Computed values

Task: estimate the rev-vdW-DF2 result for WMoO6 in P21/m.
Answer: electron effective mass m* 0.51 m_e

Q: What does SevenNet-l3i5 (machine-learned potential) give for NbRu2Al in P4/mmm, #123?
A: The softest optical mode frequency at q = 0 (negative if unstable) is 97.63 cm-1.